DFT results

We ran r²SCAN+rVV10 on a parallel bilayer of InSe with its upper layer shifted 5/12 of the cell's long diagonal from AbbA AbbA stacking (at -1% biaxial strain, sites lettered from the bottom, anions in capitals, AbbA BccB is at 1/3) (remark: not checked against measurements) and found that its stacking energy relative to AbbA BccB is 9.95 meV per unit cell, its vdW gap d_vdW (atomic plane to atomic plane) is 3.218 Å and its potential step (top vacuum minus bottom vacuum) is -2.3 mV.
We ran r²SCAN+rVV10 on a bilayer of GaSe-type In2SSe (S-In-In-Se from the bottom) on InSe with its upper layer shifted 7/12 of the cell's long diagonal from AbbA AbbA stacking (sites lettered from the bottom, anions in capitals, strained to a common lattice, AbbA BccB is at 1/3) (remark: not checked against measurements) and found that its stacking energy relative to AbbA BccB is 11.67 meV per unit cell, its vdW gap d_vdW (atomic plane to atomic plane) is 3.137 Å and its potential step (top vacuum minus bottom vacuum) is 122.8 mV.